Calculated properties

## gaseous GaMe(iPr), name: isopropyl(methyl)gallium
binary-encounter-Bethe (BEB) theory on Hartree-Fock orbitals with an ωB97M-V threshold results
remark: not checked against measurements
total electron ionization (EI) cross-section maximum: 14.7 Å²
incident electron energy at maximum ionization cross section: 72 eV

## lanthanum(III) oxide (space group #164), A-type structure, in shear on (10-11) along [-12-10], other stresses relaxed
r²SCAN results
remark: this method missed its lab check; the indices depend on the axes' setting, which may be turned 180° about c from the usual one
ideal shear strength τ_max (first peak of true stress vs. strain): 4.66 GPa
ratio of ideal shear strength to shear modulus: 0.236

## AlH(CH3)2Cl* + TaCl4* → Al(CH3)2Cl* + TaHCl4* step on the (110) surface of Al3Ta with Al termination
RPBE//rev-vdW-DF2 results
remark: the program warned about an electronic state; the barrier may be too low, as DFT didn't follow the whole path; a much lower path may exist
transition-state energy relative to the separately adsorbed reactants: 1.91 eV

## bare W(110) surface, reaction MoOCl4 → MoOCl3* + Cl* at a full inhibitor layer of acetylacetone (enol) (bound by Hacac → C5H7O2* + ½ H2; 2.7 per nm²), less one molecule per cell,, slab cell with a surface area of 1.48 nm²
optB88-vdW//r2SCAN+rVV10 results
remark: not checked against measurements
transition-state energy relative to the separated reactants: -4.43 eV
ΔE‡ (from the adsorbed state): 1.00 eV